Calculations on a two-dimensional (2D) nanosheet of Ga3SeS2 (No. 8) (1-layer-thick film) with HSE06+D3(BJ) yield a me* of 0.20 m0.

Calculations on Sc6InGaAl4N12 (No. 8) with PBEsol (remark: doubtful: it relaxed to a cell whose proportions differ from the given one's by over 8%) yield a me* of 1.16 m0.

With r2SCAN, we obtain for CsCdInP2 (No. 12) a me* of 0.18 m0.

Calculations on a two-dimensional (2D) nanosheet of ThOHCl (No. 166) (2 layers thick) with HISS (remark: doubtful) yield a me* of 2.84 m0.

Calculations on Sr2Y2O5 (C2/m) with PBEsol (remark: doubtful) yield a me* of 0.42 m0.

Calculations on Mg5S3TeSe (No. 44) with LDA (remark: doubtful) yield a me* of 0.27 m0.

With AM05+U, we obtain for SrMgCuF8 (Cm) (remark: doubtful: the gap is so narrow that the bands may be inverted) a me* of 3.65 m0.

Calculations on Sc3GaN4 (C2/c) with PBEsol yield a me* of 0.32 m0.

With PBEsol+D3, we obtain for GaB3N4 (No. 215) a me* of 0.53 m0.

Calculations on NaLi2Ca6N3Se3 (No. 12) with PBEsol (remark: doubtful: it relaxed to a cell whose proportions differ from the given one's by over 8%) yield a me* of 0.35 m0.

Calculations on Ca2ScBiO6 (P21/c) with r2SCAN yield a me* of 0.73 m0.

Calculations on BaScAuS3 (No. 63) with HISS yield a me* of 0.84 m0.

Calculations on Ra2Bi3SbO12 (C2) with r2SCAN yield a me* of 0.44 m0.

Calculations on Fr2MoOCl5 (No. 107) with r2SCAN+D3(BJ)-ATM yield a me* of 2.40 m0.

Calculations on W3Se4STe (No. 8) with rev-vdW-DF2 (remark: doubtful) yield a me* of 0.50 m0.

With r2SCAN, we obtain for Cu2CoBr4 (I-42m) (remark: doubtful) a me* of 4.73 m0.

Calculations on Hf2ZrS3Se3 (No. 157) with HSEsol+SOC yield a me* of 0.55 m0.

With PBEsol, we obtain for NbNO (No. 12) (remark: doubtful) a me* of 1.47 m0.

With r2SCAN, we obtain for MgSe (No. 8) a me* of 0.21 m0.

With r2SCAN+rVV10, we obtain for a sheet of ScOCl (Pmmn) (2 layers) a me* of 1.24 m0.

Calculations on K2TlPO4 (No. 44) with PBEsol (remark: doubtful) yield a me* of 1.09 m0.

With TASK, we obtain for Ga3AlIn2Sb3As3 (P1) (remark: doubtful) a me* of 0.06 m0.

Calculations on Hg2Zn3Se5 (No. 44) with r2SCAN+SOC yield a me* of 0.06 m0.

With r2SCAN, we obtain for In2Ga3As4Sb (Imm2) (remark: doubtful: the gap is so narrow that the bands may be inverted) a me* of 0.02 m0.

With r2SCAN+D3(BJ), we obtain for Cd3Hg2SeTe4 (No. 44) a me* of 0.04 m0.

Calculations on HfPt2S6 (R-3) with r2SCAN+D3(BJ)-ATM yield a me* of 1.07 m0.

With r2SCAN, we obtain for Mg4CdHg5Te10 (No. 5) a me* of 0.09 m0.

With PBEsol, we obtain for K2HgGeSe4 (I-42m) a me* of 0.41 m0.

Calculations on BaIn2O4 (Fd-3m) with MS-B86bl yield a me* of 0.32 m0.

With r2SCAN, we obtain for Cs2ZnSnTe2Se2 (No. 5) (remark: doubtful) a me* of 0.54 m0.

Calculations on a two-dimensional (2D) nanosheet of Ga2SnI6 (No. 146) (1-layer-thick film) with GLLB-SC (remark: doubtful) yield a me* of 0.76 m0.

With LDA, we obtain for CaBiBS4 (No. 12) a me* of 0.31 m0.